compound & space group & case & observed & functional & remark & result \\
\hline
orthorhombic Nb$_2$CN & #25 & neutral missing Nb atom (VNb) (next to 4 C and 2 N), 32-atom cell & - & DFT-PBE & - & density of states within about 0.4 eV of the Fermi level 0.465 states/eV per atom \\
rhombohedral InGaSeTe & #160 & two-dimensional (2D) nanosheet, 2 layers & - & HSE06@PBE & - & calculated band gap 0.82 eV \\
beta-ZnP$_2$ & #14 & (001)-oriented surface, 7.4 Å film & - & DFT-PBE & - & electron affinity 4.78 eV \\
GeTe & - & two-dimensional (2D) nanosheet & - & PW91 & - & electron affinity 3.36 eV \\
monoclinic Mn$_5$Pt$_3$Ni$_4$ & #6 & - & - & DFT (LDA) & not the ground state; doubtful & net magnetic moment 0.78 μB/atom \\
NbWS3Se & C2/m & sheet, 1 layer & - & PBE+D3(BJ) & - & calculated band gap 0.00 eV \\
tetragonal Nb$_5$Ge$_3$ & #140 & Bi-for-Ge substitution (BiGe) (9-fold site), 16.7% Bi & - & rev-vdW-DF2 & - & density of states within about 0.4 eV of the Fermi level 0.525 states/eV per atom \\
Sb2Te3 & Pnma & - & Sb2Te3 (R-3m): hole mass 0.34 m_e (lower valence band, pocket principal axis m2) & PBE+D3(BJ) & - & hole mass (harmonic mean over directions) 1.345 m_e \\
Ag3PS4 & Pmn21 & (100) surface, 3.8 Å film & - & DFT (r2SCAN) & - & ionization energy 5.44 eV \\
B3 ZnO & - & (110)-oriented surface, 9.7 Å film & - & DFT (r2SCAN) & - & mean distance to the nearest neighbour 1.927 Å; distance between the film's outermost nuclei 8.084 Å; shortest distance between two atoms 1.858 Å \\
gamma-TiAl & P4/mmm & (110) surface, 8.0 Å film & - & DFT-PBEsol & - & work function 4.11 eV \\
Ce$_2$NAs & - & (11-20)-oriented film, about 8 Å thick (on the ordered crystal's own axes), with Y for the outermost Ce & - & DFT-PBEsol & - & work function 3.06 eV \\
In3Al2P4Sb & Cm & (010) surface, 8.2 Å film & - & DFT-PBEsol & - & surface energy 0.65 J/m2 \\
hexagonal LiPt & #187 & - & - & RPBE & - & density of states within about 0.2 eV of the Fermi level 0.315 states/eV per atom; mean Fermi velocity 8.654 10⁵ m/s \\
1T-SnSe2 & P-3m1 & sheet, 4 layers & SnSe2 (P-3m1): electron affinity 5.18 eV (n-type) & r2SCAN+rVV10 & - & electron affinity 5.36 eV \\
monoclinic Sn$_3$Ge$_2$SiN$_8$ & #6 & C-for-N substitution (CN) (site 8 of 8), 6.25% C & - & HSE06@PBE & - & calculated gap between filled and empty levels 1.568 eV; net spin moment of the cell 1 μB; largest spin moment on one atom 0.224 μB \\
ZrSn2S6 & - & Sb substituting for Sn in a sheet, 1 in 6 & - & DFT-PBE & - & work function 6.04 eV \\
Li3Al2 & R-3m & Zn substituting for Al, 12.5% Zn & - & DFT (LDA) & - & density of states within about 0.4 eV of the Fermi level 0.225 states/eV per atom \\
rhombohedral Sr$_3$CdIrO$_6$ & #167 & - & - & DFT-PBE & doubtful: it includes the strain energy of another functional's geometry & formation energy -2.08 eV/atom \\
monoclinic YCl$_3$ & #12 & two-dimensional (2D) nanosheet, 1 layer & - & HSE06@PBE & - & ionization energy 9.35 eV \\
cubic HfAl$_2$ & #227 & Au-for-Al substitution (AuAl), 25% Au & - & DFT (r2SCAN) & - & lattice constant a 7.441 Å; mean distance from the doped site to its 6 nearest neighbours 2.615 Å; change in volume per atom 0.651 % \\
NaLaTe2 & R-3m & - & - & PET-OMat-S+D3(BJ) (machine-learned potential) & - & volume 33.0 Å³/atom \\
L21 MnCo$_2$Ge & - & Ni-for-Co substitution (NiCo), 25% Ni & - & vdW-DF-C09 & doubtful: the average over energy may be far from the value at the Fermi level itself, and can even change the other way & spin polarisation near the Fermi level 1.72 % \\
rhombohedral HfGeSi$_4$N$_8$ & #160 & - & - & r2SCAN+rVV10 & - & mean electron effective mass 0.34 m_e \\